First-principles data

Q: What does DD-r2SCANH with spin-orbit coupling give for Sr3Nb6Si4O26 (space group P31m)?
A: The calculated band gap is 5.39 eV.

Task: estimate the DFT-HSE06 result for cesium gallium hydride (CsGaH4) (space group P42/nmc).
Answer: calculated band gap 5.74 eV

Task: estimate the DFT-r2SCAN result for HoAg2Ga intermetallic (space group Fm-3m) (remark: 4f levels left out).
Answer: calculated band gap 0.00 eV

Task: estimate the DFT-HSE06 result for Ag3VO4 (space group I-42m).
Answer: calculated band gap 2.02 eV

Task: estimate the DFT-HSE06 result for (AsBr3)(BrCl)3 (space group R3).
Answer: calculated band gap 3.35 eV

Q: What does DFT-HSE06 give for cesium zinc fluoride (CsZnF3) (space group P63/mmc)?
A: The calculated band gap is 7.28 eV.

Task: estimate the optB86b-vdW result for NbMoO5Cl (space group Pm).
Answer: calculated band gap 1.65 eV

Q: What does DFT-r2SCAN give for fluorite-type PtGa2 (space group Fm-3m)?
A: The calculated band gap is 0.00 eV.
In experiments on it, the band gap is 0 eV (CaF2 type, a metal, no gap).

Task: estimate the DFT-HSE06 result for Na6HSe2Cl (space group Fm-3m).
Answer: calculated band gap 3.67 eV

Task: estimate the DFT-PBE result for LaNi2Be3Al6 intermetallic (space group P6/mmm).
Answer: calculated band gap 0.00 eV

Q: What does DFT-r2SCAN give for Y4ZrIn3 intermetallic (space group P-31m)?
A: The calculated band gap is 0.00 eV.

Q: What does DFT-r2SCAN give for AlSiCN (space group R3m)?
A: The calculated band gap is 2.86 eV.